Q: What does DFT (r2SCAN) give for the (11-20) face of Au2InSb (space group P-6m2) (4.3 Å thick layer) (remark: doubtful)?
A: The electronic density of states near the Fermi level (within about 0.2 eV) is 0.559 states/eV per atom.

Q: What does WC give for Ir4RhAl5 (space group P4/mmm)?
A: The electronic density of states near the Fermi level (within about 0.2 eV) is 0.246 states/eV per atom.

Q: What does optB88-vdW give for the (110) face of N5Nb2Ti2Zr (space group I4mm) (8.7 Å thick layer)?
A: The electronic density of states near the Fermi level (within about 0.2 eV) is 0.421 states/eV per atom.

Q: What does DFT-PBEsol give for the (010) face of La6P5S (space group C2/m) (18.9 Å thick layer)?
A: The electronic density of states near the Fermi level (within about 0.2 eV) is 0.258 states/eV per atom.

Task: estimate the DFT-PBEsol result for the (100) face of MoNi2Pt (space group I-4m2) (3.6 Å thick layer).
Answer: electronic density of states near the Fermi level (within about 0.2 eV) 1.326 states/eV per atom

Task: estimate the hybrid DFT (HSE06) result for the (101) face of In4Pd5Zr (space group P4/mmm) (13.0 Å thick layer).
Answer: electronic density of states near the Fermi level (within about 0.2 eV) 0.359 states/eV per atom

Q: What does DFT-PBEsol give for CaSn2SrZn2 (space group P3m1)?
A: The electronic density of states near the Fermi level (within about 0.2 eV) is 0.137 states/eV per atom, the polycrystalline shear modulus in the Voigt-Reuss-Hill approximation is 33.53 GPa, the Young's modulus E in the Hill approximation is 80.48 GPa, the elastic stiffness constant C11 is 109.6 GPa, the elastic stiffness constant C12 is 33.35 GPa and the elastic stiffness constant C13 is 30.75 GPa.

Q: What does r2SCAN+SOC give for the (100) face of AuTa5 (space group Cmmm) (6.9 Å thick layer)?
A: The electronic density of states near the Fermi level (within about 0.2 eV) is 1.016 states/eV per atom.

Task: estimate the DFT-PBEsol result for the (010) face of GaIrLaY (space group Amm2) (4.2 Å thick layer).
Answer: electronic density of states near the Fermi level (within about 0.2 eV) 0.935 states/eV per atom

Q: What does DFT-PBEsol give for the (100) face of HfN2Ti2 (space group Immm) (7.7 Å thick layer)?
A: The electronic density of states near the Fermi level (within about 0.2 eV) is 0.843 states/eV per atom.

Task: estimate the WC result for the (10-10) face of nickel monogermanide (NiGe) (space group P6/mmm) (14.3 Å thick layer).
Answer: electronic density of states near the Fermi level (within about 0.2 eV) 0.653 states/eV per atom

Task: estimate the hybrid DFT (HSE06) result for a slab model of the (100) surface of Cu8Pd (approximately 12 Å thick, {110} in cubic notation, with zinc replacing the outermost copper).
Answer: electronic density of states near the Fermi level (within about 0.2 eV) 0.279 states/eV per atom